{"formula": "Sr5Cr3O12Cl", "sg": "P63", "xc": "r2SCAN+U", "electron mass (in the ab plane) [m_e]": 6.7, "electron mass (along c) [m_e]": 8.5}
{"formula": "Ba4La2Ti3Nb2O18", "sg": "R-3m", "xc": "DFT-r2SCAN", "electron mass (in the ab plane) [m_e]": 1.3}
{"formula": "(P3N5H5Cl4)(P2O2NCl4)", "sg": "P-1", "xc": "r2SCAN+rVV10", "electron mass (at 7° from [110]) [m_e]": 2.4, "electron mass (at 10° from [1−10]) [m_e]": 11}
{"formula": "C8H8CoN4O2S2", "sg": "P21/c", "xc": "r2SCAN+rVV10", "electron mass (normal to the bc plane) [m_e]": 2.4, "electron mass (along c) [m_e]": 19}
{"formula": "Re2Sb4O13", "sg": "P-1", "xc": "r2SCAN+rVV10", "electron mass (at 21° from [10−1]) [m_e]": 2.6, "electron mass (at 7° from [101]) [m_e]": 4.0, "electron mass (at 3° from the normal to the ac plane) [m_e]": 26}
{"formula": "KMnBr4", "sg": "P-1", "xc": "r2SCAN+U+rVV10", "electron mass (along c) [m_e]": 0.47, "electron mass (normal to the ac plane) [m_e]": 9.7, "electron mass (at 13° from a) [m_e]": 31}
{"formula": "CsAcO2", "sg": "P6_3/mmc", "xc": "DFT-r2SCAN", "electron mass (in the ab plane) [m_e]": 0.54, "electron mass (along c) [m_e]": 0.71}
{"formula": "Ba(NH3)(BH4)2", "sg": "Pnma", "xc": "DFT-r2SCAN", "electron mass (along b) [m_e]": 2.0, "electron mass (along c) [m_e]": 2.0, "electron mass (along a) [m_e]": 2.4}
{"formula": "CsMn4Cl9", "sg": "I4_1/a", "xc": "r2SCAN+U+rVV10", "electron mass (in the ab plane) [m_e]": 10, "electron mass (along c) [m_e]": 19}
{"formula": "RaIr2O6", "sg": "P-31m", "xc": "DFT-r2SCAN", "electron mass (in the ab plane) [m_e]": 0.73, "electron mass (along c) [m_e]": 3.4}
{"formula": "PaPu2O8", "sg": "P1", "xc": "DFT-r2SCAN", "electron mass (along a) [m_e]": 1.9, "electron mass (at 6° from the normal to the ac plane) [m_e]": 39}
{"formula": "BaSiTeO6", "sg": "P312", "xc": "DFT-r2SCAN", "electron mass (in the ab plane) [m_e]": 0.50, "electron mass (along c) [m_e]": 0.90}